Simulation summary

## sapphire (aluminium oxide), C$_{\mathrm{O}}$, charge +1, spin 1/2, about C1 symmetry, nucleus: Al with 5 O at 1.81 to 2.06 Å, 2.41 Å from the atom with the most spin
PBEsol on HSE06 geometries results
remark: this charge is never the stable one; the isotropic part lacks core polarization
isotropic component of the aluminum-27 hyperfine interaction: 18.4 MHz
b(²⁷Al) = (A$_{∥}$ − A$_{iso}$)/2: 5.01 MHz

## 2H-aluminum nitride, Ge$_{\mathrm{N}}$, charge 0, spin 1/2, about C1 symmetry, nucleus: Al with 4 N at 1.87 to 1.90 Å, 4.83 Å from the atom with the most spin
r²SCAN on HSE06 geometries results
remark: rough, as it's sensitive to the k-mesh; the isotropic part lacks core polarization
isotropic component of the aluminum-27 hyperfine interaction: 7.82 MHz
b(²⁷Al) = (A$_{∥}$ − A$_{iso}$)/2: 1.79 MHz